Simulation summary

formula  method  remark  energy of the substitutional O above the most stable state of O there [eV]  energy of the interstitial O above the most stable state of O there [eV]
O diffusion along the Σ5 (001) twist GB in fcc Ir  RPBE  the same calculation in r2SCAN missed its lab check  0.00  0.15